First-principles data

We ran r²SCAN+rVV10 on the band of the torsion of OH bonded to Si (the higher in wavenumber of 2 such; one mode per cell) at the reacting site after the step O-Hf(C5H5)(NMe2)2* → O-HfH(C5H5)(NMe2)* + MeN=CH2 (earlier: HfCp(NMe2)3 binds at O-H and loses NMe2 as HNMe2) on α-cristobalite SiO2(101) with 4.9 single silanols per nm² (1.6 nm² cell) (remark: the product may have lower forms; less sure, as it couples to atoms that were held) and found that its weight of the assigned motion in the band is 65 %.
We ran r²SCAN+rVV10 on the band of the umbrella of SiH3 bonded to Si (mixed with the wag of SiH2 bonded to C and Si; one mode per cell) at the reacting site after the step Si2H6(g) → Si2H5* + H* (at the two atoms of one dimer (bare Si and bare C)) on clean Si(001)-2×1 (2.4 nm² cell) (remark: the product may have lower forms) and found that its weight of the assigned motion in the band is 57 %.